Simulation summary

Calculations on Ti2CoRuSi2 (R3m) with vdW-DF-cx (remark: doubtful: it includes the strain energy of another functional's geometry) yield a formation energy of -0.36 eV per atom.
Calculations on Zr2HfC2 (#156) with PBEsol yield a formation energy of -0.79 eV per atom.
With PBEsol, we obtain for AlCr2ScO6 (#146) a formation energy of -2.63 eV per atom.
With PBEsol, we obtain for Sn2PdBa (#63) a formation energy of -0.75 eV per atom.
With RPA@r²SCAN, we obtain for Ta2Ge (I4/mmm) a formation energy of -0.20 eV per atom.
Calculations on Zn4Sn4Te3Se5 (#8) with r²SCAN+rVV10 yield a formation energy of -0.40 eV per atom.
Calculations on Al2Te2ClBr (#8) with rVV10 yield a formation energy of -0.92 eV per atom.
With PBEsol, we obtain for In3Cu2Ni6Pd (#156) a formation energy of -0.02 eV per atom.